Task: estimate the ωB97M-V//r2SCAN+rVV10 result for the reaction C3H9Si* + H2O → C3H10OSi + H* at a full inhibitor layer of (dimethylamino)trimethylsilane (bound by SiMe3(NMe2) + H* → SiC3H9* + C2H7N; 2.8 per nm²) on amorphous SiO2 with 4.1 OH per nm² (1.45 nm² cell) (remark: r2SCAN+rVV10 missed its lab check on layers' densities and losses; one patch of a glass that a learned potential made; the slab has a lower form).
Answer: activation barrier relative to the adsorbed state 1.76 eV, saddle-point energy relative to the isolated reactants 1.22 eV, E(adsorbed products) − E(separated reactants) -0.12 eV, overall reaction energy, separated reactants to separated products 0.45 eV and energy cost of desorbing the volatile by-product 0.57 eV